crystal & symmetry & case & theory & result & experimental value \\
\hline
FrRb2TaO4 & I-42m & +1% biaxial strain in the (001) plane & r²SCAN & cell parameter a 6.896 Å; lattice constant c 8.102 Å; D$_{calc}$ 5.506 g/cm^3; average nearest-neighbour interatomic distance 2.276 Å; shortest center-to-vertex distance in the Rb coordination polyhedron 2.776 Å; longest Rb bond length in the first coordination shell 2.776 Å & - \\
BaSr5Si2O10 & Fmm2 & - & r²SCAN & cell parameter a 9.825 Å; cell parameter along the b axis 10.85 Å; lattice constant c 9.956 Å; D$_{calc}$ 4.954 g/cm^3; average nearest-neighbour interatomic distance 2.045 Å; shortest center-to-vertex distance in the Si coordination polyhedron 1.626 Å & - \\
ZrV$_{2}$S$_{4}$Se$_{2}$ & P$\bar{3}$m1 & - & rVV10 & cell parameter a 3.507 Å; lattice constant c 17.57 Å; D$_{calc}$ 4.252 g/cm^3; average nearest-neighbour interatomic distance 2.487 Å; shortest center-to-vertex distance in the V coordination polyhedron 2.396 Å; longest V bond length in the first coordination shell 2.575 Å & - \\
Sr$_{3}$Al$_{2}$O$_{6}$ & I4/mmm & - & r²SCAN & cell parameter a 3.750 Å; lattice constant c 20.17 Å; D$_{calc}$ 4.833 g/cm^3; average nearest-neighbour interatomic distance 2.035 Å & - \\
LaC8 & P6/mmm & - & r²SCAN & cell parameter a 4.985 Å; lattice constant c 4.723 Å; D$_{calc}$ 3.840 g/cm^3; average nearest-neighbour interatomic distance 1.580 Å & - \\
BaS$_{3}$ & Aea2 & -1.2% uniaxial strain parallel to [010] & r²SCAN & cell parameter a 7.085 Å; cell parameter along the b axis 8.526 Å; lattice constant c 7.578 Å; D$_{calc}$ 3.388 g/cm^3; average nearest-neighbour interatomic distance 2.343 Å; shortest center-to-vertex distance in the Ba coordination polyhedron 3.136 Å & unstrained BaS3 (P-421m): density 3.94 g/cm³ (single crystal, X-ray density, X-ray diffraction) \\
2H-TaS$_{2}$ & - & +3% uniaxial strain parallel to [1$\bar{1}$00] & r2SCAN+D3(BJ) & cell parameter a 3.387 Å; lattice constant c 12.07 Å; D$_{calc}$ 6.922 g/cm^3; average nearest-neighbour interatomic distance 2.466 Å; shortest center-to-vertex distance in the S coordination polyhedron 2.466 Å; longest S bond length in the first coordination shell 2.494 Å & unstrained TaS2 (2H (C27), P63/mmc): a = 3.316 Å; unstrained TaS2 (hexagonal, P63/mmc): density 6.86 g/cm³ \\
SrInN & P4/nmm & - & r²SCAN & cell parameter a 3.885 Å; lattice constant c 8.289 Å; D$_{calc}$ 5.746 g/cm^3; average nearest-neighbour interatomic distance 2.229 Å & - \\